Formula; Space group; Case; Method; Remark; Result
tetragonal CeLiO2; P4/mmm; along: 0 0 1; DFT (r2SCAN); -; "theoretical tensile strength along c 53.4 GPa; ε at σ_max in tension 36 %"
monoclinic Bi3O4; C2/c; -; r2SCAN+rVV10; -; formation energy -1.24 eV per atom
orthorhombic Hg2Cu2SiSe5; C222_1; -; r2SCAN+rVV10; -; formation energy -0.26 eV per atom
monoclinic PtCu2O4; C2/m; -; r2SCAN+U; -; atomic volume 11.3 A^3/atom
triclinic Fe3Sr3N5; P-1; -; DFT (r2SCAN); -; "crystal density 5.11 g/cc; energy above the lowest-energy combination of other phases -64 meV per atom; cohesive energy 4.59 eV per atom"
tetragonal Mn2Ba3As2Te2; I4/mmm; (109)-oriented surface; DFT (r2SCAN); -; E_surf 0.53 J/m^2
monoclinic VF4 (vanadium tetrafluoride); P2_1/c; -; DFT (r2SCAN); -; magnetic moment per atom 0.00 μB/atom
orthorhombic Y4B3; Cmcm; -; DFT (r2SCAN); -; "crystal density 4.50 g/cc; energy above the lowest-energy combination of other phases 63 meV per atom; cohesive energy 5.35 eV per atom; total DOS at the Fermi energy 0.72 per eV per atom"
orthorhombic NbLa2Ba2As5; Pmc2_1; -; PET-MAD, harmonic, on a structure that the potential relaxed and DFT didn't; -; "frequency of the softest zone-centre optic mode with a machine-learning interatomic potential (negative when imaginary) 11 cm-1; ML-potential frequency of the top Gamma-point phonon excluding the LO shift 322 cm-1; lowest phonon frequency at cell-doubling wavevectors from a machine-learning potential (negative if imaginary) 6 cm-1; frequency of the most unstable phonon mode with a machine-learned interatomic potential (negative, or 0 if all modes are stable) 0 cm-1; highest phonon wavenumber calculated with a machine-learning force field 323 cm-1; first moment of the normalised phonon DOS from a machine-learned potential 124 cm-1"
AlNb3O6; R3m; -; DFT (r2SCAN); -; atomic volume 12.0 A^3/atom
Zn2Co3IrS8; P4332; (100) surface, no spin; DFT (r2SCAN); -; ionisation energy 5.23 eV
RbAgFeF6; Imma; -; DFT (r2SCAN); -; "crystal density 4.14 g/cc; energy above the lowest-energy combination of other phases 26 meV per atom; cohesive energy 3.80 eV per atom"
cubic Ir2ScTh; Fm-3m; -; DFT (r2SCAN); -; formation energy -0.83 eV per atom
orthorhombic Ti2ZrN3; Immm; -; DFT (r2SCAN); -; "shear modulus μ 172 GPa; elastic modulus (E) 427 GPa"
orthorhombic IrSiO4; Cmcm; -; DFT (r2SCAN); -; calculated band gap 0.15 eV
orthorhombic In3GdO6; Pcca; -; DFT (r2SCAN); -; formation energy -2.29 eV per atom
trigonal SnYb2Pb3Te6; P3m1; -; r2SCAN+rVV10; with spin-orbit coupling; energy above the lowest-energy combination of other phases 45 meV per atom
monoclinic CuBa4N3; P2_1/c; -; DFT (r2SCAN); -; "crystal density 5.42 g/cc; energy above the lowest-energy combination of other phases 63 meV per atom; cohesive energy 3.82 eV per atom"
cubic TlCsGe2Te3; P2_13; -; r2SCANh; -; "calculated minimum direct band gap 2.01 eV; calculated band gap with SOC 1.76 eV; crystal density 5.44 g/cc; energy above the lowest-energy combination of other phases 88 meV per atom"
Mg2SnPBr3; P21/m; -; r2SCAN+rVV10; -; atomic volume 27.5 A^3/atom
Hf2ON2; C2/c; -; hybrid DFT (HSE06); -; calculated band gap 3.24 eV
triclinic MgMn5CrP6O24; P1; -; r2SCAN+U; -; "crystal density 3.41 g/cc; energy above the lowest-energy combination of other phases 47 meV per atom"
monoclinic AlMn3MoAs4; Pm; -; r2SCAN+rVV10; -; atomic volume 18.3 A^3/atom
triclinic Ta2CoO7; P-1; -; HSE06+D3; -; formation energy -2.26 eV per atom